Computed values

- Ru (10-15) grain boundary with C at interstitial site 2 and substitutional S at the tight site: PET-MAD (a learned potential) grain boundary segregation energy per defect -1.12 eV, grain boundary expansion 0.576 angstrom
- a Σ13(320) grain boundary in Cu with S for its roomy atom: PET-MAD (a learned potential) grain boundary segregation energy per defect -0.613 eV, grain boundary expansion 1.04 angstrom